{"formula": "Sn2B2O7", "sg": "#12", "xc": "the study of doping limits (r2SCAN, against HSE06's band edges)", "E_F − E_V at the p-type doping limit [eV]": 1.64, "n-type dopability limit below the conduction-band minimum (CBM) [eV]": -0.60}
{"formula": "barium iron titanium oxide Ba2FeTiO6", "sg": "#139", "xc": "r2SCAN", "total magnetic moment per atom [Bohr magnetons per atom]": 0.00}
{"formula": "Nb2FeAl3", "sg": "Cmcm", "xc": "r2SCAN", "density ρ [g cm⁻³]": 5.90, "energy relative to competing phases [meV per atom]": -38, "E_coh per atom [eV atom⁻¹]": 5.13, "Fermi-level density of states [per eV per atom]": 0.49}
{"formula": "yttrium nickel hafnium oxide Y2NiHfO6", "sg": "#14", "xc": "r2SCAN+U", "maximum magnetic moment on an individual atom [Bohr magnetons]": 1.71, "magnetization [T]": 0.00, "energy change from FM to the most stable non-FM ordering [meV per magnetic atom]": -3}
{"formula": "ScInSnS3", "sg": "P21/m", "xc": "r2SCAN+rVV10", "bulk modulus K [GPa]": 29}
{"formula": "Y3Zr7Pt7Au3Pb7Sn3", "sg": "R3m", "xc": "r2SCAN+rVV10", "density ρ [g cm⁻³]": 11.23, "energy relative to competing phases [meV per atom]": 66, "E_coh per atom [eV atom⁻¹]": 5.58}
{"formula": "sodium barium oxide Na2Ba2O3", "sg": "#166", "xc": "HSE06", "calculated E_gap [eV]": 4.16}
{"formula": "ScZr2Pt2", "sg": "I4/mmm", "xc": "PBEsol, with faces that a learned potential relaxed and DFT didn't", "5 nm particle formation energy from slabs optimized with a machine learning potential rather than DFT [eV atom⁻¹]": -0.644}
{"formula": "CuGaSiTe4", "sg": "#82", "xc": "DD-r2SCANH with spin-orbit coupling", "calculated E_gap [eV]": 1.25}
{"formula": "Ca2MgMoO6", "sg": "R3", "xc": "HSE06", "calculated E_gap [eV]": 3.93}
{"formula": "sodium lead gadolinium sulfide NaPb14GdS16", "sg": "#42", "xc": "r2SCAN+rVV10", "remark": "the magnetic order is undecided", "total magnetic moment per atom [Bohr magnetons per atom]": 0.22}
{"formula": "Ca3Sn2Se2S3", "sg": "#139", "xc": "r2SCAN+rVV10", "bulk modulus K [GPa]": 58}